DFT results

DFT (r2SCAN) gives K2Hg3Ge2Se8 in Aea2 a D_calc of 5.38 g/cc, an energy relative to the most stable decomposition products of -20 meV/atom and an atomisation energy per atom of 2.68 eV/atom. In experiments on K2Hg3Ge2Se8 (orthorhombic), the density is 5.659 g/cm³ (calculated from X-ray cell).
DFT (r2SCAN) predicts that AlTi7N8 in Fm-3m has a D_calc of 5.26 g/cc, an energy relative to the most stable decomposition products of 72 meV/atom, an atomisation energy per atom of 6.50 eV/atom and a DOS at the Fermi level of 0.42 per eV per atom.
DFT (r2SCAN) predicts that BaZnO2 in P3121 has an a-axis lattice thermal conductivity at room temperature (r2SCAN, phonon BTE) of 2.72 W/mK, a r2SCAN lattice thermal conductivity κL in the b direction at room temperature from the phonon Boltzmann equation of 2.72 W/mK, a lattice contribution to the c-axis thermal conductivity at room temperature from Boltzmann transport theory at the r2SCAN level of 3.16 W/mK, a phonon MFP at 50% of cumulative κL at room temperature from the Boltzmann transport equation with r2SCAN of 41.3 nm, an isotropic average of the lattice thermal conductivity tensor at room temperature without isotopic disorder (phonon Boltzmann equation, r2SCAN meta-GGA) of 2.88 W/mK and a r2SCAN BTE 4ph share of heat-carrying phonon scattering at room temperature of 10.3 %.
PBEsol, with HSE06's band energies gives LiNbO3-type ZnSnO3 a share of electron resistivity from LA and TA phonon scattering (nearest 5%) of 5 %, an electron momentum scattering time of 34 fs, an electron mobility along the highest-mobility axis (full matrix elements) of 260 cm²/Vs, an abs(S) at ne = 10¹⁸ cm⁻³ (same model) of 260 μV/K, an n-type density-of-states effective mass from HSE06 bands of 0.24 m₀ and a μe ⊥ c (tetragonal, trigonal or hexagonal) of 260 cm²/Vs.
r2SCAN+U predicts that Ca2AlCrO5 in Ima2 has an average volume per atom of 12 Å³ per atom.
phonons alone in r2SCAN, at 300 K predicts that V2GaC in P63/mmc has a conduction-electron mean free path at room temperature calculated with r2SCAN plus any correction for spin-orbit interaction of 5.8 nm and a phonon-limited electrical resistivity at room temperature (r2SCAN, including any spin-orbit correction) of 21.81 uOhm cm.
r2SCAN+rVV10 predicts that CuSbS3 in Cc has a magnetic moment per atom of 0.0 μB per atom.
DFT (r2SCAN) predicts that Ba2HfTiO6 in P4mm has a magnetic moment per atom of 0.0 μB per atom.
G0W0 from r2SCAN predicts that Ni2Ir in Immm has an inelastic lifetime τ of 2 eV electrons in the G0W0 approximation of 3.7 fs, a single-shot GW inelastic MFP of excited electrons at 2 eV of 3.7 nm, a single-shot GW inelastic MFP of excited electrons at 5 eV of 2.0 nm, a τh at 2 eV (G₀W₀) of 2.2 fs and a hot-hole inelastic mean free path λh at 2 eV from one-shot GW of 0.5 nm.
linear response in r2SCAN predicts that Nb2SnC MAX phase has an electron-phonon coupling constant λ of 0.47.
r2SCAN, of the electrons alone, at long wavelengths gives chalcopyrite ZnSiAs2 in I-42d a Δn of 0.030 and a refraction index of 3.314. When it is measured, the refractive index is 3.19 (chalcopyrite, at 10600 nm).
DFT (r2SCAN) predicts that Sc5Zr5Ga6 in Amm2 has a magnetic moment per atom of 0.0 μB per atom.